hcp Ru(11-20) with one adsorbed Ti atom per cell, 80 Å² surface cell
functional: PBEsol + Boltzmann transport
remark: the same calculation in r2SCAN missed its lab check
non-specularity 1 − p of electron scattering (0 if specular): 0.710
direction-averaged (ρ − ρ_bulk)·d per surface of a thick film: 5.49 μΩ cm nm
resistivity increase due to surface scattering times film thickness, per surface, for thick films carrying current along [0001]: 3.02 μΩ cm nm
resistivity increase due to surface scattering times film thickness, per surface, for thick films carrying current along [1-100]: 7.97 μΩ cm nm
diffuse-scattering cross-section of a single defect: 7.4 Å²
Δ(ρt) relative to the clean surface, per defect per nm²: 0.57 μΩ cm nm